DFT results

[PET-OMat-S (machine-learned potential)] tetragonal NaMnAs (P4/nmm, no. 129), neutral arsenic vacancy defect (Vac(As)), 24-atom cell, from the pure elements: E_form = 2.87 eV
[DFT-PBE] trigonal YSc2In3N6 (P3m1, no. 156), neutral indium vacancy defect (Vac(In)) (site 1 of 3), 36-atom cell, from the pure elements (remark: doubtful: it includes the strain energy of another functional's geometry): E_form = 4.39 eV
[PBE+D3] monoclinic GaAlNP (Cm, no. 8), (010) surface plane, 5.2 Å film: conduction band minimum below the vacuum level = 3.90 eV
[DFT-PBEsol] orthorhombic CaSn (Cmcm, no. 63), (010) surface plane, 11.5 Å film: specific surface energy = 0.46 J m⁻²
[PBE+D4] orthorhombic bismuth selenochloride (Pnma, no. 62), (001) surface plane, 15.0 Å film: ionization energy = 5.91 eV
[HSE06@PBE] orthorhombic GeSnO4 (Cmmm, no. 65), (010) surface plane, 6.6 Å film: calculated band gap = 2.97 eV
[r²SCAN+D3(BJ)] rhombohedral In2TeSe (R3m, no. 160), atomically thin sheet, 1 layer (remark: doubtful): conduction band minimum below the vacuum level = 4.03 eV
[DFT-PBEsol] GeSi3 (R3m), neutral Ge interstitial, under +1% of biaxial strain in the (0001) plane ({111} on the underlying cubic axes), 52-atom cell: displacement d_max of the most displaced host atom = 0.165 angstrom